DFT results

formula, symmetry, case, theory, proportion of the equilibrium crystal habit covered by {0001} faces [%]
LaNaSi4, "P-3m1, No. 164", face: (0 0 1), r2SCAN, 21
BaSi2, "P6/mmm, No. 191", face: (0 0 1), r2SCAN+rVV10, 0.0